{"compound": "orthorhombic hafnium oxide", "space_group": "Pca2_1", "system": "W at an interstitial site, in the lowest-energy configuration along its migration path", "method": "GGA-PBEsol", "remark": "not checked against measurements", "lowest principal value of the force dipole tensor at defect charge q = +2, Fermi level at the top of the valence band (positive when it dilates the crystal) [eV]": 14.7, "middle eigenvalue of the elastic dipole tensor, charge state +2, E_F at the valence band maximum (positive for lattice expansion) [eV]": 23.1, "highest principal component of the elastic dipole tensor, P_max (charge state +2, Fermi level at the valence band maximum, positive for expansion of the host) [eV]": 28.3}
{"compound": "4H-silicon carbide", "system": "Si-site In, lowest-energy structure taken separately for each charge", "method": "r²SCAN", "remark": "not checked against measurements", "minimum principal component of the elastic dipole tensor for q = 0 (positive = expansive) [eV]": 9.5, "P_2 (q = 0), elastic dipole tensor eigenvalue with P_1 ≤ P_2 ≤ P_3 (positive for expansion) [eV]": 17.2, "highest principal component of the elastic dipole tensor, P_max (charge state 0, positive for expansion of the host) [eV]": 17.4}
{"compound": "zinc-blende SiGe", "system": "Si monovacancy complexed with Si-site B, alloy with ordered site occupancies, energetically preferred defect structure taken separately for each charge", "method": "DD-r2SCAN", "remark": "the spin is unsure; not checked against measurements", "lowest principal value of the force dipole tensor at defect charge q = -1, Fermi level at the top of the valence band (positive when it dilates the crystal) [eV]": -14.6, "middle eigenvalue of the elastic dipole tensor, charge state -1, E_F at the valence band maximum (positive for lattice expansion) [eV]": -12.7, "highest principal component of the elastic dipole tensor, P_max (charge state -1, Fermi level at the valence band maximum, positive for expansion of the host) [eV]": -12.4}
{"compound": "beta-gallium oxide", "system": "O monovacancy complexed with O-site C, in the lowest-energy configuration along its migration path", "method": "HSE", "remark": "a rival form or path lies close; not checked against measurements", "minimum principal component of the elastic dipole tensor for q = 0 (positive = expansive) [eV]": 10.0, "P_2 (q = 0), elastic dipole tensor eigenvalue with P_1 ≤ P_2 ≤ P_3 (positive for expansion) [eV]": 10.5, "highest principal component of the elastic dipole tensor, P_max (charge state 0, positive for expansion of the host) [eV]": 13.7}
{"compound": "theta-alumina", "system": "O-site N, lowest-energy structure taken separately for each charge", "method": "DD-r2SCAN", "remark": "not checked against measurements", "lowest principal value of the force dipole tensor at defect charge q = +1, Fermi level at the top of the valence band (positive when it dilates the crystal) [eV]": -9.0, "middle eigenvalue of the elastic dipole tensor, charge state +1, E_F at the valence band maximum (positive for lattice expansion) [eV]": 6.9, "highest principal component of the elastic dipole tensor, P_max (charge state +1, Fermi level at the valence band maximum, positive for expansion of the host) [eV]": 12.8}
{"compound": "B20 CoSi", "space_group": "P213", "system": "Zr on Co's site", "method": "RPBE", "remark": "not checked against measurements", "lowest principal elastic dipole moment (positive sign: defect expands the lattice) [eV]": 21.0, "middle principal value of the elastic dipole tensor P_ij (positive = expands the crystal) [eV]": 21.0, "maximum eigenvalue of the elastic dipole tensor P_ij (positive = expansive) [eV]": 27.6}
{"compound": "cubic carbon", "space_group": "Fd-3m", "system": "substitutional Mg atom complexed with a substitutional As atom, lowest-energy structure taken separately for each charge", "method": "DD-r2SCAN", "lowest principal value of the force dipole tensor at defect charge q = +1, Fermi level at the top of the valence band (positive when it dilates the crystal) [eV]": 16.0, "middle eigenvalue of the elastic dipole tensor, charge state +1, E_F at the valence band maximum (positive for lattice expansion) [eV]": 67.3, "highest principal component of the elastic dipole tensor, P_max (charge state +1, Fermi level at the valence band maximum, positive for expansion of the host) [eV]": 67.3}
{"compound": "monoclinic IGZO", "space_group": "P2/m", "system": "O self-interstitial complexed with Zn-site Mg, ordered cation arrangement, most stable geometry at each charge q", "method": "HSE", "remark": "not checked against measurements", "lowest principal value of the force dipole tensor at defect charge q = -2, Fermi level at the top of the valence band (positive when it dilates the crystal) [eV]": -1.5, "middle eigenvalue of the elastic dipole tensor, charge state -2, E_F at the valence band maximum (positive for lattice expansion) [eV]": 10.7, "highest principal component of the elastic dipole tensor, P_max (charge state -2, Fermi level at the valence band maximum, positive for expansion of the host) [eV]": 15.8}
{"compound": "wurtzite aluminum nitride", "space_group": "P6_3mc", "system": "N-site O complexed with Al-site Ga, lowest-energy structure taken separately for each charge", "method": "r²SCAN", "remark": "not checked against measurements", "lowest principal value of the force dipole tensor at defect charge q = -1, Fermi level at the top of the valence band (positive when it dilates the crystal) [eV]": 2.6, "middle eigenvalue of the elastic dipole tensor, charge state -1, E_F at the valence band maximum (positive for lattice expansion) [eV]": 8.5, "highest principal component of the elastic dipole tensor, P_max (charge state -1, Fermi level at the valence band maximum, positive for expansion of the host) [eV]": 15.3}
{"compound": "CuAu-I ordered InGaAs2", "system": "As on the Ga site, alloy with ordered site occupancies, energetically preferred defect structure taken separately for each charge", "method": "DD-r2SCAN", "remark": "not checked against measurements", "minimum principal component of the elastic dipole tensor for q = 0 (positive = expansive) [eV]": 3.9, "P_2 (q = 0), elastic dipole tensor eigenvalue with P_1 ≤ P_2 ≤ P_3 (positive for expansion) [eV]": 5.5, "highest principal component of the elastic dipole tensor, P_max (charge state 0, positive for expansion of the host) [eV]": 5.5}
{"compound": "α-quartz SiO2", "space_group": "P3221", "system": "interstitial O next to interstitial O, in its lowest form at each charge", "method": "HSE", "remark": "not checked against measurements", "lowest principal value of the force dipole tensor at defect charge q = -2, Fermi level at the top of the valence band (positive when it dilates the crystal) [eV]": 0.6, "middle eigenvalue of the elastic dipole tensor, charge state -2, E_F at the valence band maximum (positive for lattice expansion) [eV]": 7.7, "highest principal component of the elastic dipole tensor, P_max (charge state -2, Fermi level at the valence band maximum, positive for expansion of the host) [eV]": 12.7}
{"compound": "bixbyite In2O3", "space_group": "Ia-3", "system": "N on O's site, in its lowest form at each charge", "method": "HSE", "remark": "not checked against measurements", "lowest principal value of the force dipole tensor at defect charge q = -1, Fermi level at the top of the valence band (positive when it dilates the crystal) [eV]": 3.4, "middle eigenvalue of the elastic dipole tensor, charge state -1, E_F at the valence band maximum (positive for lattice expansion) [eV]": 3.6, "highest principal component of the elastic dipole tensor, P_max (charge state -1, Fermi level at the valence band maximum, positive for expansion of the host) [eV]": 4.0}
{"compound": "B4 zinc oxide", "system": "Zn-site Fe, lowest-energy structure taken separately for each charge", "method": "HSEsol", "remark": "not checked against measurements", "lowest principal value of the force dipole tensor at defect charge q = +1, Fermi level at the top of the valence band (positive when it dilates the crystal) [eV]": 1.2, "middle eigenvalue of the elastic dipole tensor, charge state +1, E_F at the valence band maximum (positive for lattice expansion) [eV]": 2.4, "highest principal component of the elastic dipole tensor, P_max (charge state +1, Fermi level at the valence band maximum, positive for expansion of the host) [eV]": 2.4}
{"compound": "hexagonal gallium nitride", "system": "F at an interstitial site complexed with N-site P, lowest-energy structure taken separately for each charge", "method": "HSE", "remark": "not checked against measurements", "lowest principal value of the force dipole tensor at defect charge q = +3, Fermi level at the top of the valence band (positive when it dilates the crystal) [eV]": 20.5, "middle eigenvalue of the elastic dipole tensor, charge state +3, E_F at the valence band maximum (positive for lattice expansion) [eV]": 33.0, "highest principal component of the elastic dipole tensor, P_max (charge state +3, Fermi level at the valence band maximum, positive for expansion of the host) [eV]": 45.5}
{"compound": "orthorhombic disilicon dinitride oxide", "space_group": "Cmc2_1", "system": "Mn at an interstitial site, in the lowest-energy configuration along its migration path", "method": "HSE", "remark": "the supercell may bias an open shell's anisotropy; not checked against measurements", "lowest principal value of the force dipole tensor at defect charge q = +2, Fermi level at the top of the valence band (positive when it dilates the crystal) [eV]": -9.3, "middle eigenvalue of the elastic dipole tensor, charge state +2, E_F at the valence band maximum (positive for lattice expansion) [eV]": -8.4, "highest principal component of the elastic dipole tensor, P_max (charge state +2, Fermi level at the valence band maximum, positive for expansion of the host) [eV]": -5.9}
{"compound": "beta-silicon nitride", "system": "N monovacancy complexed with Si-site P, lowest-energy structure taken separately for each charge", "method": "r²SCAN", "remark": "the supercell may bias an open shell's anisotropy; not checked against measurements", "lowest principal value of the force dipole tensor at defect charge q = -3, Fermi level at the top of the valence band (positive when it dilates the crystal) [eV]": 7.4, "middle eigenvalue of the elastic dipole tensor, charge state -3, E_F at the valence band maximum (positive for lattice expansion) [eV]": 10.9, "highest principal component of the elastic dipole tensor, P_max (charge state -3, Fermi level at the valence band maximum, positive for expansion of the host) [eV]": 26.2}
{"compound": "silicon-I", "system": "Sn–vacancy pair, lowest-energy structure taken separately for each charge", "method": "DD-r2SCAN", "lowest principal value of the force dipole tensor at defect charge q = -1, Fermi level at the top of the valence band (positive when it dilates the crystal) [eV]": -20.3, "middle eigenvalue of the elastic dipole tensor, charge state -1, E_F at the valence band maximum (positive for lattice expansion) [eV]": -2.5, "highest principal component of the elastic dipole tensor, P_max (charge state -1, Fermi level at the valence band maximum, positive for expansion of the host) [eV]": 2.4}
{"compound": "C-type scandium oxide", "system": "Sc monovacancy, lowest-energy structure taken separately for each charge", "method": "r²SCAN", "remark": "the supercell may bias an open shell's anisotropy; not checked against measurements", "minimum principal component of the elastic dipole tensor for q = 0 (positive = expansive) [eV]": -4.1, "P_2 (q = 0), elastic dipole tensor eigenvalue with P_1 ≤ P_2 ≤ P_3 (positive for expansion) [eV]": 6.7, "highest principal component of the elastic dipole tensor, P_max (charge state 0, positive for expansion of the host) [eV]": 9.2}
{"compound": "zinc-blende gallium arsenide", "system": "Ga monovacancy complexed with Ga-site Zr, in the lowest-energy configuration along its migration path", "method": "GGA-PBEsol", "remark": "a rival form or path lies close; the same calculation in r2SCAN missed its lab check", "lowest principal value of the force dipole tensor at defect charge q = -2, Fermi level at the top of the valence band (positive when it dilates the crystal) [eV]": -9.3, "middle eigenvalue of the elastic dipole tensor, charge state -2, E_F at the valence band maximum (positive for lattice expansion) [eV]": -5.7, "highest principal component of the elastic dipole tensor, P_max (charge state -2, Fermi level at the valence band maximum, positive for expansion of the host) [eV]": -5.2}
{"compound": "HfZrO4", "space_group": "Pc", "system": "interstitial Ar, an ordered alloy, in the lowest form on its migration path", "method": "r²SCAN", "remark": "depends on the cell's size; a rival form or path lies close; not checked against measurements", "minimum principal component of the elastic dipole tensor for q = 0 (positive = expansive) [eV]": 17.1, "P_2 (q = 0), elastic dipole tensor eigenvalue with P_1 ≤ P_2 ≤ P_3 (positive for expansion) [eV]": 24.1, "highest principal component of the elastic dipole tensor, P_max (charge state 0, positive for expansion of the host) [eV]": 34.4}
{"compound": "cubic boron nitride", "space_group": "F-43m", "system": "H at an interstitial site, in the lowest-energy configuration along its migration path", "method": "HSE", "remark": "not checked against measurements", "lowest principal value of the force dipole tensor at defect charge q = +1, Fermi level at the top of the valence band (positive when it dilates the crystal) [eV]": 3.4, "middle eigenvalue of the elastic dipole tensor, charge state +1, E_F at the valence band maximum (positive for lattice expansion) [eV]": 5.6, "highest principal component of the elastic dipole tensor, P_max (charge state +1, Fermi level at the valence band maximum, positive for expansion of the host) [eV]": 21.2}
{"compound": "hexagonal lanthanum oxide", "space_group": "P-3m1", "system": "La-site vanadium, lowest-energy structure taken separately for each charge", "method": "HSE", "remark": "not checked against measurements", "lowest principal value of the force dipole tensor at defect charge q = +2, Fermi level at the top of the valence band (positive when it dilates the crystal) [eV]": -3.2, "middle eigenvalue of the elastic dipole tensor, charge state +2, E_F at the valence band maximum (positive for lattice expansion) [eV]": -3.2, "highest principal component of the elastic dipole tensor, P_max (charge state +2, Fermi level at the valence band maximum, positive for expansion of the host) [eV]": 9.1}
{"compound": "m-zirconia", "system": "Zr-site Pd, lowest-energy structure taken separately for each charge", "method": "r²SCAN", "remark": "not checked against measurements", "minimum principal component of the elastic dipole tensor for q = 0 (positive = expansive) [eV]": -10.5, "P_2 (q = 0), elastic dipole tensor eigenvalue with P_1 ≤ P_2 ≤ P_3 (positive for expansion) [eV]": -1.4, "highest principal component of the elastic dipole tensor, P_max (charge state 0, positive for expansion of the host) [eV]": 3.9}
{"compound": "tetragonal zirconium silicate", "space_group": "I4_1/amd", "system": "O monovacancy, lowest-energy structure taken separately for each charge", "method": "DD-r2SCAN", "remark": "not checked against measurements", "minimum principal component of the elastic dipole tensor for q = 0 (positive = expansive) [eV]": -8.3, "P_2 (q = 0), elastic dipole tensor eigenvalue with P_1 ≤ P_2 ≤ P_3 (positive for expansion) [eV]": -3.5, "highest principal component of the elastic dipole tensor, P_max (charge state 0, positive for expansion of the host) [eV]": -3.1}